Simulation summary

NbCl₅ on clean Ge(100)-p(2×2) with buckled dimers, 0.78 intact molecules per nm² by rev-vdW-DF2//r2SCAN+rVV10 (remark: the same calculation in r2SCAN+rVV10 missed its lab check; partly dissociated, with a bond stretched by over 18%) -> E_ads (negative for stable adsorption) -1.60 eV
acetic acid adsorbed on amorphous HfO2 with 6.7 OH per nm², 0.84 intact molecules per nm² by ωB97M-V//r2SCAN+rVV10 (remark: not checked against measurements; one small patch, and a learned potential made the glass) -> E_ads (negative for stable adsorption) -1.32 eV
[AlMe2(OiPr)]2 adsorbed on hydroxylated α-Al2O3(0001), with 15.3 bridging OH per nm², 0.73 intact molecules per nm² by rev-vdW-DF2//r2SCAN+rVV10 (remark: not checked against measurements) -> E_ads (negative for stable adsorption) -0.77 eV
Pt(MeCp)Me3 adsorbed on Si0.5Ge0.5(100)-(2×1), with one Cl on each dimer atom, 0.82 intact molecules per nm² by r2SCAN+rVV10 (remark: not checked against measurements; one random arrangement of the alloy) -> E_ads (negative for stable adsorption) -0.52 eV
Cu(hfac)2 adsorbed on Cu(111), hfac: hexafluoroacetylacetonate by RPBE//rev-vdW-DF2 (remark: the same calculation in rev-vdW-DF2 missed its lab check) -> adsorption energy (negative values indicate binding) 0.42 eV, ΔE_form, energy zero set by solid Cu and H₂O, CH₄, HF and H₂ gases 24.07 eV
TaCl₅ on a Si(100)-(2×1) slab whose dimers each hold one OH and one H, with all OH on the same side of the row, 0.85 intact molecules per nm² by r2SCAN+rVV10 (remark: not checked against measurements) -> E_ads (negative for stable adsorption) -1.49 eV
BCl3 adsorbed on bare RuAl(110), coverage 1.00 per nm², intact by r2SCAN+rVV10 (remark: this method missed its lab check; at best metastable, as a reacted form is lower in r2SCAN+rVV10) -> E_ads (negative for stable adsorption) -0.85 eV
AlCl3 adsorbed on diamond(111), with one H on each top C atom, coverage 1.14 per nm², intact by rev-vdW-DF2//r2SCAN+rVV10 (remark: not checked against measurements; counts from the monomer, though the vapour can be largely dimers) -> E_ads (negative for stable adsorption) -0.41 eV
octafluorocyclobutane adsorbed on hydroxylated anatase TiO2(001), with 4.7 terminal OH per nm², 0.78 intact molecules per nm² by RPBE-D3//r2SCAN+rVV10 (remark: not checked against measurements; the real surface's reconstruction is left out) -> E_ads (negative for stable adsorption) -0.28 eV
acetic acid adsorbed on dried amorphous SiO2, with strained, exposed Si and 1.4 free OH per nm², coverage 0.69 per nm², intact by RPA+rSE@PBEsol//r2SCAN+rVV10 (remark: the same calculation in CCSD(T)-corrected RPA+rSE missed its lab check; one small patch, and a learned potential made the glass; the surface is metastable, as it has a lower form; at best metastable, as a reacted form is lower in r2SCAN+rVV10) -> E_ads (negative for stable adsorption) -1.45 eV
GeCl₄/CoSi₂(111), clean surface, Si-Co-Si trilayer termination, 0.91 intact molecules per nm² by vdW-DF2 (remark: not checked against measurements; at best metastable, as a reacted form is lower in r2SCAN+rVV10) -> E_ads (negative for stable adsorption) -0.42 eV
CpH adsorbed on bare NiAl(110), 1.08 intact molecules per nm² by r2SCAN+rVV10 (remark: this method missed its lab check) -> E_ads (negative for stable adsorption) -0.89 eV
CO(ad) on Rh(111) precovered with the same species at an areal density of 6.0 nm⁻², 1.01 nm² of surface per periodic cell by RPBE//rev-vdW-DF2 (remark: the same calculation in rev-vdW-DF2 missed its lab check on clean surfaces) -> adsorption energy (negative values indicate binding) -1.37 eV, shift in adsorption energy vs. the clean surface (positive if weaker) 0.21 eV
AlH₂(N(CH₃)₂) adsorbed at the Al/Co-terminated (110) face of CoAl by rev-vdW-DF2 (remark: this method missed its lab check) -> adsorption energy (negative values indicate binding) -3.55 eV, formation energy w.r.t. Al(s) + CH₄(g) + NH₃(g) + H₂(g) -1.18 eV
SiBr₃CH₃(ads) on TiSi₂(021) (C49 structure, Si termination, a < c < b) by rev-vdW-DF2 (remark: this method missed its lab check) -> adsorption energy (negative values indicate binding) -0.45 eV, reaction energy of formation from gaseous CH₄, SiH₄, HBr and H₂ -2.70 eV
HF adsorbed at the a-Si₃N₄ surface with 4.3 nm⁻² NH₂ and 4.3 nm⁻² NH, 0.86 intact molecules per nm² by RPA@PBEsol//r2SCAN+rVV10 (remark: not checked against measurements; one small patch, and a learned potential made the glass; the surface is metastable, as it has a lower form) -> E_ads (negative for stable adsorption) -0.78 eV
CH3CH2OH adsorbed on Mo(110) precovered with 5.3 Br per nm², 1.12 nm² cell by r2SCAN+rVV10//rev-vdW-DF2 (remark: the same calculation in rev-vdW-DF2 missed its lab check on clean surfaces; the layer rearranges into a higher form than its reference, and a lower one may exist) -> adsorption energy (negative values indicate binding) -0.90 eV, shift in adsorption energy vs. the clean surface (positive if weaker) 0.18 eV
SiF₂I₂ on Co/Si-terminated CoSi(100) by r2SCAN+rVV10//rev-vdW-DF2 (remark: the same calculation in rev-vdW-DF2 missed its lab check; the slab's lower magnetic state isn't used) -> adsorption energy (negative values indicate binding) -1.40 eV, reaction energy of formation from gaseous HF, SiH₄, HI and H₂ -5.39 eV
SiF₂ on Si-terminated MnP-type RhSi(011), axes b < a < c by rev-vdW-DF2 (remark: this method missed its lab check) -> adsorption energy (negative values indicate binding) -2.48 eV, formation energy referenced to gas-phase HF, SiH₄ and H₂ -3.58 eV
PF3 adsorbed on Ru(0001) precovered with 3.8 N per nm², 1.59 nm² cell by rev-vdW-DF2 (remark: this method missed its lab check on clean surfaces) -> adsorption energy (negative values indicate binding) -1.64 eV
AlMe3 adsorbed on a free monolayer of h-BN, 0.74 intact molecules per nm² by HSE06-D3//r2SCAN+rVV10 (remark: not checked against measurements; counts from the monomer, though the vapour can be largely dimers) -> E_ads (negative for stable adsorption) -0.59 eV
AlHBr₂(ads) on W(110) by RPBE//rev-vdW-DF2 (remark: the same calculation in rev-vdW-DF2 missed its lab check; some starts fell apart, so it may be short-lived) -> adsorption energy (negative values indicate binding) -2.03 eV, formation energy relative to Al(s), HBr(g) and H₂(g) -3.65 eV
clean AlN(101̄0) with adsorbed BCl₃, 1.08 intact molecules per nm² by rev-vdW-DF2//r2SCAN+rVV10 (remark: not checked against measurements; at best metastable, as a reacted form is lower in r2SCAN+rVV10) -> E_ads (negative for stable adsorption) -0.63 eV
Mo(N(CH3)2)4 adsorbed on Si-terminated tetragonal MoSi2(112) precovered with 6.1 Cl per nm², 1.65 nm² of surface per periodic cell by optB88-vdW//rev-vdW-DF2 (remark: the same calculation in rev-vdW-DF2 missed its lab check on clean surfaces; the surface itself rearranges; includes a transfer of charge that depends on the cell, and is probably overstated; the search may have missed a lower arrangement of the layer; may include a further rebuilding of the surface) -> adsorption energy (negative values indicate binding) -2.10 eV
pyridine adsorbed on TiN(111), with a full layer of NH in the places of the next N, 1.08 intact molecules per nm² by RPA@PBEsol//r2SCAN+rVV10 (remark: not checked against measurements; an idealized termination) -> E_ads (negative for stable adsorption) -0.35 eV
BuNH2 adsorbed on bare Co(0001), 1.19 intact molecules per nm² by vdW-DF2 (remark: the same calculation in r2SCAN+rVV10 missed its lab check) -> E_ads (negative for stable adsorption) -0.92 eV
PhSH adsorbed on bare monoclinic WO3(001), 0.92 intact molecules per nm² by r2SCAN+rVV10 (remark: not checked against measurements) -> E_ads (negative for stable adsorption) -1.08 eV
AlMe2Cl adsorbed on the bare Ta(110) surface, 0.81 intact molecules per nm² by vdW-DF2 (remark: the same calculation in r2SCAN+rVV10 missed its lab check; counts from the monomer, though the vapour can be largely dimers; at best metastable, as a reacted form is lower in r2SCAN+rVV10) -> E_ads (negative for stable adsorption) -1.21 eV
AlFI2 adsorbed on Al-terminated γ-TiAl(110) by rev-vdW-DF2 (remark: this method missed its lab check; some starts fell apart, so it may be short-lived) -> adsorption energy (negative values indicate binding) -2.35 eV, formation energy w.r.t. Al(s) + HF(g) + HI(g) + H₂(g) -5.39 eV
adsorbed SiBrI₃ on Si-terminated TaSi₂(101̄2) by rev-vdW-DF2 (remark: this method missed its lab check; some starts fell apart, so it may be short-lived) -> adsorption energy (negative values indicate binding) -0.77 eV, reaction energy of formation from gaseous HBr, SiH₄, HI and H₂ -3.50 eV
F adsorption on bare α-MoO₃(010), surface concentration 0.77E14 cm-2 by r2SCAN+rVV10 (remark: not checked against measurements) -> E_ads (negative for stable adsorption) -0.88 eV, energy of adsorption from half an isolated F₂ molecule -0.02 eV
acetylacetone (enol) adsorbed on bare monoclinic ZrO2(-111), coverage 0.75 per nm², intact by RPA+rSE@PBEsol//r2SCAN+rVV10 (remark: not checked against measurements; at best metastable, as a reacted form is lower in r2SCAN+rVV10) -> E_ads (negative for stable adsorption) -1.79 eV